We ran r2SCAN+rVV10 on Mn2Se3S [P-3m1] and found that its magnetic moment is 1.00 μB/atom. When TiPd5Ge [P4/mmm] is calculated with r2SCAN, the permittivity at 633 nm (ε1) is 4.4 and the permittivity at 633 nm (ε2) is 43. We ran r2SCAN+SOC on C30H34O8 [C2] and found that its r2SCAN gap with the coupling is 4.58 eV. We ran r2SCAN on Rb3SiF7 [P4/mbm] and found that its energy above hull is 0.0 meV/atom, its cohesive energy is 4.51 eV/atom and its density is 3.84 g/cm³. We ran r2SCAN on Ba2Cu2ThS5 [C2/m] and found that its mean Bader charge (Ba) is 1.49 e, its mean Bader charge (Cu) is 0.44 e, its mean Bader charge (Th) is 2.29 e and its mean Bader charge (S) is -1.23 e. When LaScZn4 [P6/mmm] is calculated with r2SCAN, the states at the Fermi level per eV per atom of its element (La 5d) is 1.67, the states at the Fermi level per eV per atom of its element (La 4f) is 0.087, the states at the Fermi level per eV per atom of its element (Sc 3d) is 0.83 and the states at the Fermi level per eV per atom of its element (Zn 3d) is 0.012. When Ba7Sc6Al2O19 [P6_3/mmc] is calculated with r2SCAN, the electron mass (in the ab plane) is 0.80 m_e and the electron mass (along c) is 11 m_e. When Ba6AgZn5 [Cmmm] is calculated with r2SCAN, the formation energy is -0.17 eV/atom.